First-principles data

thermal atomic layer deposition of Ru on Ru(10-15) from Ru(tmm)(CO)3 and N2H4, with the metal precursor dosed first, doses: 10 Pa for 2 s then 100 Pa for 10 s, with 5 s purges, tmm: trimethylenemethane by a mean-field microkinetic model on rev-vdW-DF2 (worse than guessing on published processes) (remark: this model missed its lab check; every site acts as a step edge in the model; the precursor already loosens a ligand as it lands; the model has no sink for the precursor's carbon, so any that stays limits growth; self-limited growth, with solid C favoured) => net Ru growth per cycle at 400 °C 0.27 atoms/nm²